DFT results

Al7BN8 (No. 8), hafnium at the boron position, ordered alloy, under the most favorable growth conditions for the defect, Δμ_Hf = -1.79 eV and Δμ_B = -0.71 eV relative to the elemental phases
functional: r²SCAN with HSE06 band edges + a polaron self-interaction correction
remark: the host itself is unstable; the chemical potentials are unsure; not converged with the cell's size; not checked against measurements
E_f(q = 0, EF = E_VBM): 0.02 eV

zinc-blende phase of GaN in which magnesium substitution for 12.5% of the cations is compensated by vacancies on 4.17% of the nitrogen sublattice, cell and ions relaxed to zero stress, single Ga42Mg6N46 SQS cell
functional: DFT (PBEsol)
remark: not checked against measurements
a: 4.542 Å

Zn/W co-substituted wurtzite GaN with cation-site fractions of 6.25% Zn and 2.08% W, cell and ions relaxed to zero stress, single Ga44Zn3WN48 SQS cell
functional: DFT (LDA)
remark: not checked against measurements
low-frequency dielectric constant for E ⊥ c, clamped cell: 10.31
εzz (static, z ∥ c) at constant strain: 11.79

nickel monosilicide (No. 62), nitrogen interstitial defect, energetically preferred site, N with 2 Si and 3 Ni neighbors
functional: DFT (r2SCAN)
d_min(N-Si): 1.71 Å
d_min(N-Ni): 1.94 Å
distance between the N atom and the closest Si site of the perfect lattice: 1.48 Å